Calculated properties

| Compound | Symmetry | System | Method | Remark | Result |
|---|---|---|---|---|---|
| TeZn | F-43m, cubic | Sb_{Zn} defect | r2SCAN+rVV10 with HSE06 band edges | - | no-phonon line energy for hole trapping by the defect in charge state 0 1.31 eV; structural relaxation energy after a defect of charge 0 captures a hole 0.41 eV; average phonon energy ⟨ħω⟩ for hole trapping at a defect of charge 0 10 meV; lower limit of the Huang-Rhys parameter for hole capture at q = 0 42.7; classical hole capture barrier (q = 0) 0.48 eV; emission FWHM at 300 K for hole capture in charge state 0 0.35 eV |
| alpha-AlF3 | - | N_{F} defect | HSE06 hybrid DFT | - | no-phonon line energy for hole trapping by the defect in charge state -1 7.04 eV; structural relaxation energy after a defect of charge -1 captures a hole 1.78 eV; average phonon energy ⟨ħω⟩ for hole trapping at a defect of charge -1 72 meV; lower limit of the Huang-Rhys parameter for hole capture at q = -1 24.8; classical hole capture barrier (q = -1) 3.88 eV; peak emission energy Eem for hole capture at charge -1 (if radiative) 5.26 eV |
| 3C-SiC | F-43m | Ag on C's site | r2SCAN with HSE06 band edges | an unsure finite-size correction | no-phonon line energy for hole trapping by the defect in charge state +2 1.19 eV; structural relaxation energy after a defect of charge +2 captures a hole 0.43 eV; average phonon energy ⟨ħω⟩ for hole trapping at a defect of charge +2 62 meV; classical hole capture barrier (q = +2) 0.34 eV; emission FWHM at 300 K for hole capture in charge state +2 0.42 eV |
| zinc-blende GeSi | F-43m, cubic | Re_{Si} defect | r2SCAN with HSE06 band edges | - | zero-phonon line for electron capture in charge state 0 0.68 eV |